HSE06 on r²SCAN geometries gives Zr_i at the 30° Shockley partial in silicon (Si) in Fd-3m (Burgers vector 1/6⟨112⟩, line along ⟨110⟩, glide plane (111), core structure: glide set, with its core atoms paired along the line, one defect per 15.4 Å of line) (remark: the same calculation in r2SCAN missed its lab check) a defect–dislocation interaction energy, attraction counted as positive, Fermi energy 0.16 eV above the valence band edge of 0.86 eV and a defect–dislocation interaction energy, attraction counted as positive, Fermi energy 1.11 eV above the valence band edge of 0.92 eV. dielectric-dependent r²SCAN hybrid on r²SCAN geometries predicts that interstitial Si at the Si core of the 90° Shockley partial in SiC in F-43m (Burgers vector 1/6⟨112⟩, line along ⟨110⟩, glide plane (111), core structure: glide set, with the double-period reconstruction, one defect per 12.3 Å of line) (remark: the same calculation in r2SCAN missed its lab check in Si; the core shifts or is rebuilt, so it depends on the defects' spacing; an electronic state is unsure) has a defect–dislocation interaction energy at EF = Eg/2 above the VBM, attraction counted as positive, charge +2 at the core and +3 in bulk of 3.45 eV.